DFT results

compound	space group	case	functional	remark	electron effective mass [m_0]
Cs2NaFeBr6	Fm-3m	-	vdW-DF2	not the ground state; doubtful	3.05
CS2	Cmce	at 3 GPa	HSE06+D3(BJ)	-	0.92
K2PbHfSe4	P2/m	-	SCAN+rVV10	doubtful	0.56
CaAs4	P21/c	-	HSE06	-	0.48
CTe2	Pbcn	-	HSE06+D3	doubtful	0.74
LiAgHgSiTe4	Pc	-	PBEsol	-	0.11
Ga4Al3N7	R3m	-	PBEsol	-	0.34
ordered Mg1.5Zn0.5SnO3	P4mm	-	rev-vdW-DF2	-	0.37
2H-AlN	-	-	HISS	-	0.33
GaAl2As3	P3m1	+3.6% biaxial strain in the (0001) plane	HSE06	-	0.11
C16H4F6P2S2	P-1	-	r2SCAN+D3(BJ)	-	3.22
Li3CrH6	C2/m	-	vdW-DF2	doubtful	1.55
TeAsI	P2_1/m	-1.2% biaxial strain in the (100) plane	GLLB-SC	-	0.28
Li2SiSe2S	Cmc2_1	-	PBEsol	-	0.51
tetragonal KNbO3	-	+1.8% shear strain between [110] and [001]	PBEsol	doubtful: the cells may differ in a second way, such as a distortion that only some of them made, so their differences needn't come from the stated change	0.48
Pb2OF2	P4_2/nmc	-	r2SCAN	-	0.50
ClF5	Cmc2_1	-	HSE06+D3	doubtful: two programs disagree under rev-vdW-DF2	4.78
Cd6S5Se	R3m	at 2 GPa	BLYP+D3(BJ)	-	0.12
K2InBiBr6	R3	-	PBEsol	-	0.45
ordered Mg0.5Cd0.5S0.5Se0.5	R3m	on the lattice of MgZnSSe	HSE06	-	0.20
RbPaF6	Cmme	at 2.5 GPa	rVV10	doubtful	7.39
Y4Ta2O11	P-1	-	PBEsol	doubtful: the cell isn't fully relaxed	2.53
Y2ScInN4	Pmmm	-	r2SCAN	-	0.26
C10H10Cl6IN2P	C2/m	-	LDA	-	1.11